* O vacancy near the interface of a-HfO2 on ML WS2, in the amorphous HfO2, 1.1 Å away from interface 1: r²SCAN+rVV10 (remark: one site in one model; one charge is only metastable; the defect moves or rebonds away from this site; a lower structure may be missing; the same calculation in HSE06 missed its lab check) +2/+1 transition energy above the valence-band top of single-layer WS2 3.07 eV